{"compound": "rutile (titanium(IV) oxide)", "system": "Tc substituting for Ti, charge -2, spin 3/2, about Cs symmetry, nucleus: Tc with 6 O at 1.97 to 2.06 Å, part of the defect and with the most spin", "method": "HSE06", "remark": "not checked against measurements; this charge is never the stable one", "CQ(⁹⁹Tc) [MHz]": -16.8, "EFG asymmetry (Vxx − Vyy)/Vzz": 0.71}
{"compound": "free-standing (111) slab of monoclinic (P21/c) HfO2 with 6 cation layers", "system": "clean surfaces, 1 substitutional Ti for Hf in a 49 Å² lateral cell, dopants in the outermost cation layer", "method": "one-shot HSE06 on r2SCAN+rVV10 orbitals and geometries", "remark": "not checked against measurements", "E_sol (from rutile TiO2, releasing m-HfO2) [eV per Ti]": -0.027}
{"compound": "low-cristobalite SiO2(101) (single-silanol coverage: 4.9 nm⁻²)", "system": "band of the Si-O stretch of O bonded to In and Si (one mode per cell) at the reacting site after the step O-SiMe3* + InMe3 → O-InMe2* + SiMe4 (earlier: SiMe3(NMe2) binds at O-H and loses NMe2 as HNMe2), 1.6 nm² per periodic cell", "method": "r2SCAN+rVV10", "remark": "the product may have lower forms", "bond length averaged over the stretching bonds [Å]": 1.594, "k∥ (Cartesian, interatomic, along the bond) [eV/Å²]": 30.5}
{"compound": "hexagonal La2O3", "space_group": "P-3m1", "system": "Ge on La's site next to N on O's site, charge +1, spin 1/2, on the O site with 4 La at a mean 2.39 Å, about C1 symmetry, nucleus: La with 7 O at 2.34 to 2.88 Å and 1 N at 3.04 Å, 3.04 Å from the atom with the most spin", "method": "HSE06", "remark": "this charge is never the stable one; the isotropic part lacks core polarization", "¹³⁹La Fermi contact hyperfine coupling [MHz]": -12.0, "anisotropic ¹³⁹La hyperfine coupling constant b (A∥ = a + 2b) [MHz]": -0.32}
{"compound": "TiTaN2", "space_group": "I41/amd", "system": "interstitial O atom, most stable site, O next to 2 Ti and 2 Ta and 4 N, O taken from H2O with release of H2", "method": "RPBE on rescaled r2SCAN geometries", "remark": "not checked against measurements; the real crystal is probably full of vacancies, unlike this ideal one", "dissolution energy neglecting zero-point vibrations [eV]": 3.77, "energy of dissolution (r2SCAN ZPVE included) [eV]": 3.60}
{"compound": "Pca2₁ ZrO2 with Ba on 3.12% and W on 3.12% of the cation sites", "system": "stress-free, one SQS (Zr30BaWO64), homogeneous switching, polar layers become spacers and spacers become polar", "method": "r2SCAN+rVV10", "mean anion displacement between the two polarization states, relative to the cations [Å]": 0.572, "path-averaged Z* per anion [e]": -1.96}
{"compound": "amorphous In-Ga-Zn oxide (In:Ga:Zn = 2:1:3)", "system": "O atom (bonded to 1 In and 3 Zn; 3.41 Å from the defect) at an O vacancy (charge +2; the missing O was bonded to 2 In and 1 Zn; nearest metals Zn at 2.1 Å, In at 2.4 Å, In at 2.8 Å, Zn at 3.1 Å and Zn at 3.1 Å)", "method": "LAK on r2SCAN geometries", "remark": "such values missed their lab check; a learned potential made the glass; includes a lasting rearrangement of the glass", "¹⁷O quadrupole coupling constant (C_Q) [MHz]": 3.37}
{"compound": "amorphous Si3N4 with 4.3 NH2/nm² and 4.3 NH/nm²", "system": "band of the symmetric N-H stretch of hydrogen-bonded NH2 bonded to Si (one mode per cell) at the reacting site after the step N-H* + Hf(NMe2)4 → N-Hf(NMe2)3* + HNMe2, 1.2 nm² per periodic cell", "method": "rev-vdW-DF2", "remark": "one small patch, and a learned potential made the glass; the product may have lower forms", "bond length averaged over the stretching bonds [Å]": 1.018}
{"compound": "substitutional gallium on an molybdenum site in a-MoN", "system": "sample mean, one value per site", "method": "r2SCAN", "remark": "not checked against measurements; a learned potential made the glass", "substitutional formation energy referenced to bulk Ga and bulk Mo [eV]": 1.43}
{"compound": "PtAl", "space_group": "P213", "system": "free-standing 1.22 nm thick (100) film, 10 atomic layers, both faces Al/Pt-terminated and cut 0.92 Å above the next Al/Pt layer, with 4.2 H atoms/nm² adsorbed in an ordered layer on the top face, 300 K, current along the more conductive in-plane <100> axis", "method": "RPBE on rescaled r2SCAN geometries", "remark": "not checked against measurements", "ballistic-limit G/W (chemical potential shift Δμ = -0.2 eV) [G₀/nm]": 5.32, "ballistic-limit G/W (chemical potential shift Δμ = -0.1 eV) [G₀/nm]": 5.01, "ballistic-limit G/W (chemical potential shift Δμ = +0.1 eV) [G₀/nm]": 5.10, "ballistic-limit G/W (chemical potential shift Δμ = +0.2 eV) [G₀/nm]": 4.75}
{"compound": "clean GaSb(110)", "system": "reaction H2Se(g) → SeH* + H* (dissociative adsorption; SeH goes to the Ga atom and H to the Sb atom) at two bonded surface atoms (bare Ga and bare Sb), 1.58 nm² cell", "method": "ωB97M-V//r2SCAN+rVV10", "remark": "r2SCAN+rVV10 missed its lab check on barriers", "activation barrier relative to the adsorbed state [eV]": 1.04, "transition-state energy relative to the separated reactants [eV]": 0.33, "reverse activation barrier Ea(rev) [eV]": 1.30}
{"compound": "zirconium diffusing along a symmetric Σ3 (111)[1-10] tilt boundary in FCC copper", "method": "RPBE", "remark": "the same calculation in r2SCAN missed its lab check", "Zr_Cu–V_Cu pair migration barrier along [1-10] [eV]": 0.57, "Zr_Cu–V_Cu pair migration barrier along [11-2] [eV]": 0.57}
{"compound": "monoclinic zirconium(IV) oxide", "system": "Fe substituting for Zr, orientation-averaged, defect charge -1, spin moment 5 μB, neglecting scattering by free electrons and holes", "method": "PBEsol (partly with r2SCAN force constants) + T-matrix and Boltzmann transport", "remark": "the same calculation in r2SCAN missed its lab check on dopants that give free carriers; the defect's scattering is probably a little low; leaves out scattering by the defect's spin or reorientation; the host's anharmonic force constants fit less well than usual", "κL at 300 K with 1 × 10¹⁷ defects/cm³ [W m⁻¹ K⁻¹]": 10.7, "lattice thermal conductivity at 300 K for a defect concentration of 1 × 10¹⁸ cm⁻³ [W m⁻¹ K⁻¹]": 10.7, "300 K lattice thermal conductivity at a defect density of 1E19 cm-3 [W m⁻¹ K⁻¹]": 10.5, "κ_latt(300 K) at a defect concentration of 1×10²⁰ cm⁻³ [W m⁻¹ K⁻¹]": 9.26, "κL at 300 K with 1 × 10²¹ defects/cm³ [W m⁻¹ K⁻¹]": 5.62}
{"compound": "Al(CH3)3* + WOF4* → Al(CH3)3F* + WOF3* on W(110)", "method": "harmonic transition-state theory on RPBE//rev-vdW-DF2", "remark": "further bonds break past the saddle", "log10 of the forward rate coefficient in s⁻¹ per surface site at 200 °C, for unit coverages of the reactants": 9.0, "log10 of the forward rate coefficient in s⁻¹ per surface site at 300 °C, for unit coverages of the reactants": 9.7, "log10 of the forward rate coefficient in s⁻¹ per surface site at 400 °C, for unit coverages of the reactants": 10.1}
{"compound": "the reaction Ir(MeCp)(cod)* → Ir(cod)* + (MeCp)* on Ir(211) precovered with 7.7 NH per nm²", "system": "1.82 nm² cell, cod: 1,5-cyclooctadiene", "method": "harmonic transition-state theory on optB88-vdW//rev-vdW-DF2", "remark": "the same calculation in rev-vdW-DF2 missed its lab check on clean surfaces' barriers; may be too fast, as any rise to the separated fragments isn't counted", "log10(kf/s⁻¹) at 200 °C": -1.6, "log10(kf/s⁻¹) at 300 °C": 0.3, "log10(kf/s⁻¹) at 400 °C": 1.6}
{"compound": "amorphous InGaZnO4 surface with 6.9 OH groups per square nanometer", "system": "reaction O-H* + In(NMe2)3 → O-In(NMe2)2* + HNMe2 (first ligand exchange), A_cell = 1.16 nm²", "method": "rev-vdW-DF2//r2SCAN+rVV10", "remark": "r2SCAN+rVV10 missed its lab check on barriers; a barrierless path may exist; a higher saddle may lie on the way; a lower path may exist; one patch of a glass that a learned potential made", "energy barrier relative to the adsorbed reactants [eV]": 0.72, "transition-state energy relative to the separated reactants [eV]": -2.20, "reverse barrier height measured from the adsorbed product state [eV]": 0.12}